WMo2Si6 (tungsten molybdenum silicide) in C222, orthorhombic, (0 0 1) facet, thickness t = 13.2 Å / GGA-PBEsol / surface energy γ: 2.2 J/m^2
α-GeTe, (11-20) facet, thickness t = 10.4 Å / GGA-PBEsol / surface energy γ: 0.4 J/m^2
fluorite-type SrCl2 in Fm-3m, (111) surface, 12.0 Å film / PET-OMat-S (machine-learned potential) / surface energy γ: 0.2 J/m^2
TaNbB2 in Amm2, (010) surface, 4.9 Å film / PET-OMAD-S (machine-learned potential) / surface energy γ: 3.9 J/m^2
BN in F-43m, cubic, (1 1 0) facet, thickness t = 10.3 Å / non-SCC DFTB+LJ (tight binding) / surface energy γ: 1.7 J/m^2
Li2O6SbTa in R-3, rhombohedral, (11-20) facet, thickness t = 5.2 Å / PW91 (remark: doubtful: it includes the strain energy of another functional's geometry) / surface energy γ: 0.9 J/m^2
CGePb2 in R3m, rhombohedral, (11-20) facet, thickness t = 4.0 Å / SevenNet-l3i5 (machine-learned potential) / surface energy γ: 0.4 J/m^2
In2GaAlAs4 (indium gallium aluminum arsenide) in Cm, monoclinic, (0 1 0) facet, thickness t = 10.4 Å / SevenNet-l3i5 (machine-learned potential) / surface energy γ: 0.5 J/m^2
NiCuAl2 intermetallic in P4/mmm, tetragonal, (1 1 0) facet, thickness t = 8.2 Å / PET-OMat-S (machine-learned potential) / surface energy γ: 1.3 J/m^2
CMoNNb in P3m1, trigonal, (11-20) facet, thickness t = 7.3 Å / GGA-PBE / surface energy γ: 2.5 J/m^2
Co2NiSi6 in P-3m1, (11-20) surface, 3.8 Å film / LDA (remark: doubtful: it includes the strain energy of another functional's geometry) / surface energy γ: 1.9 J/m^2
Sc2InN3 (scandium indium nitride) in Immm, orthorhombic, (0 1 0) facet, thickness t = 6.8 Å / GGA-PBEsol / surface energy γ: 1.1 J/m^2
TaNbO5 in Pmn21, (100) surface, 3.8 Å film / GGA-PBEsol / surface energy γ: 0.6 J/m^2
Ag2CuSn intermetallic in P2_1/m, monoclinic, (0 1 0) facet, thickness t = 7.0 Å / r²SCAN (remark: doubtful: it includes the strain energy of another functional's geometry) / surface energy γ: 0.8 J/m^2
CsLiBr2 (cesium lithium bromide) in P4/nmm, tetragonal, (1 0 0) facet, thickness t = 7.8 Å / PBE+D3 (remark: doubtful: it includes the strain energy of another functional's geometry) / surface energy γ: 0.3 J/m^2
wurtzite ZnS in P63mc, (10-10) surface, 9.8 Å film / Stillinger-Weber (force field) / surface energy γ: 1.0 J/m^2
BaIPSr in R3m, rhombohedral, (11-20) facet, thickness t = 4.6 Å / GGA-PBEsol / surface energy γ: 0.5 J/m^2
CuPt-ordered AsIn2P in R3m, rhombohedral, (11-20) facet, thickness t = 6.3 Å / SCAN (remark: doubtful: it includes the strain energy of another functional's geometry) / surface energy γ: 0.7 J/m^2
ilmenite-type ZnSnO3 in R-3, (10-11) surface, 8.9 Å film / rigid-ion Morse (force field) / surface energy γ: 2.5 J/m^2
wurtzite MgSe in P63mc, (11-20) surface, 6.3 Å film / PET-OMat-S+D3(BJ) (machine-learned potential) / surface energy γ: 0.6 J/m^2
Al2AsP in Pmn2_1, orthorhombic, (1 0 0) facet, thickness t = 7.9 Å / LDA (remark: doubtful: it includes the strain energy of another functional's geometry) / surface energy γ: 1.0 J/m^2
GeMo2Si3 in Amm2, orthorhombic, (0 1 0) facet, thickness t = 6.8 Å / GGA-PBEsol / surface energy γ: 2.3 J/m^2
B2 CoFe, (1 1 0) facet, thickness t = 10.0 Å / PET-OMat-S (machine-learned potential) / surface energy γ: 2.3 J/m^2
LaYSc2O6 in Cm, (010) surface, 6.8 Å film / GGA-PBEsol (remark: doubtful: it includes the strain energy of another functional's geometry) / surface energy γ: 1.2 J/m^2